{"compound": "surface-hydroxylated (0001) α-Al₂O₃ (areal density of bridging OH = 15.3 nm⁻²)", "system": "Al atom (bonded to 3 F, and to O of the surface) of intact adsorbed AlF3, areal coverage of 0.73 per square nanometer", "method": "PBEsol ΔSCF on r2SCAN+rVV10 geometries", "remark": "its lab check passed, but had no case like this", "core-level Al 2p3/2 binding-energy shift (relative to the substrate's own line) [eV]": 2.01}